formula & system & functional & remark & average bond length for the stretching mode [Å] \\
\hline
amorphous SiO2 with 4.1 OH per nm² & band of the O-H stretch of OH bonded to Si (2 modes per cell) at the reacting site before the step O-H* + SiH3(NiPr2) → O-SiH3* + HNiPr2, 1.5 nm² cell & rev-vdW-DF2 & one small patch, and a learned potential made the glass & 0.970 \\
β-Si₃N₄(0001) with NH₂ and NH coverages of 6.0 and 6.0 nm⁻² & band of the antisymmetric Mo-Cl stretch of Cl bonded to Mo (mixed with the skeletal bend at Mo bonded to three Cl and two N; skeletal bend at Si bonded to four N; one mode per cell) at the reacting site after the step N-MoCl4* + NH3 → N-MoCl3(NH2)* + HCl (earlier: MoCl5 binds at N-H and loses Cl as HCl; one surface proton had also moved), simulation cell of 1.5 nm² & PBEsol & the product may have lower forms & 2.358 \\
(2×1) Si(001) with H termination everywhere else & band of the Ge-O stretch of OH bonded to Ge (one mode per cell) at the reacting site after the step H2O(g) → OH* + H* (at the two atoms of one dimer (bare Ge and bare Ge)), simulation cell of 2.4 nm² & rev-vdW-DF2 & the product may have lower forms & 1.823 \\
hydroxylated m-HfO₂(-111) with 2.3 terminal and 2.3 bridging OH groups per nm² & band of the O-H stretch of hydrogen-bonded OH bonded to two Hf (one mode per cell) at the reacting site before the step O-H* + O-HfCl3* → (O)2HfCl2* + HCl (earlier: HfCl4 binds at O-H and loses Cl as HCl), simulation cell of 1.3 nm² & rev-vdW-DF2 & - & 1.016 \\
Ge(100)-(2×1) surface made up of H–Ge–Ge–OH dimers with all OH groups on one side of the row & band of the C-H stretch of CH2 bonded to C and N (mixed with the symmetric C-H stretch of CH3 bonded to N; the lower in wavenumber of 2 such; one mode per cell) at the reacting site after the step O-H* + Hf(NEtMe)4 → O-Hf(NEtMe)3* + HNEtMe, simulation cell of 1.3 nm² & rev-vdW-DF2 & the product may have lower forms & 1.112 \\